First-principles data

Crystal & Case & Functional & Remark & Base-10 logarithm of the uptake rate on W(110) relative to Si$_3$N$_4$ at 150 °C & Base-10 logarithm of the uptake rate on W(110) relative to Si$_3$N$_4$ at 250 °C & Base-10 logarithm of the uptake rate on W(110) relative to Si$_3$N$_4$ at 350 °C \\
\hline
bare W(110) against amorphous Si$_3$N$_4$ having 4.3 NH$_2$ and 4.3 NH sites per nm² & initial uptake of bis(tert-butylimido)bis(dimethylamido)molybdenum after the inhibitor butanal (100 Pa; a full layer wherever it stays), precursor gas at 10 Pa & transition-state theory on optB88-vdW//r²SCAN+rVV10 (no better than guessing on published processes) & r2SCAN+rVV10 missed its lab check on sticking probabilities; first steps on ideal surfaces, not a film's selectivity; one patch of a glass that a learned potential made; the slab has a lower form; this approach missed its lab check on selectivity; uptake on W(110) is rough & -43.2 & -35.2 & -30.3 \\